Simulation summary

crystal & space group & theory & remark & static dielectric constant \\
\hline
orthorhombic LaGeNO2 & Imma, orthorhombic & DFT-PBEsol & doubtful & 41.5 \\
tetragonal Al2CO & I-42d, tetragonal & DFT-PBEsol & - & 11.5 \\